Within r²SCAN, Ba₃WSe₆ in Fm3̄m is found to have an E_f of -1.29 eV/atom.

cobalt indate in Fd3̄m was studied in PBE+U, where its E_f equals -1.76 eV/atom.

IrPdNi₂Si₄ in Pm was studied in PBE (remark: doubtful: it includes the strain energy of another functional's geometry), where its E_f equals -0.53 eV/atom.

Within PBE, a sheet of AsSbSeTe2 is found to have an E_f of -0.07 eV/atom.

Rb₂MnFeF₈ in P2₁/c was studied in PBE+U, where its E_f equals -2.90 eV/atom.

FeNiGe₂ in Pmc2₁ was studied in WC (remark: doubtful: it includes the strain energy of another functional's geometry), where its E_f equals -0.24 eV/atom.

Within LDA, Y₂ScAlO₆ in P6̄m2 is found to have an E_f of -3.81 eV/atom.

Pd2PBr in P-6m2 was studied in PBE (remark: doubtful: it includes the strain energy of another functional's geometry), where its E_f equals 0.12 eV/atom.

Within vdW-DF-cx, Re₂AuGa in P4/mmm (remark: doubtful: it includes the strain energy of another functional's geometry) is found to have an E_f of 0.52 eV/atom.

A sheet of MoW2S3Se3 was studied in PET-OMat-S (machine-learned potential), where its E_f equals -0.72 eV/atom.

Within rSCAN, ZrW2MoN4 in P3m1 (remark: doubtful: it includes the strain energy of another functional's geometry) is found to have an E_f of -0.66 eV/atom.

Within PBE, HfZrCSe in R3m (remark: doubtful: it includes the strain energy of another functional's geometry) is found to have an E_f of -1.15 eV/atom.